First-principles data

When La2ReO5 (I4/m) is calculated with DFT (r2SCAN), the bulk modulus K is 145 GPa. We ran DFT (r2SCAN) on CuHg2BS4 (Pmn2_1) and found that its volumetric mass density is 6.48 g/cm³, its energy relative to the most stable decomposition products is 49 meV/atom and its cohesive energy of the solid is 3.15 eV atom⁻¹.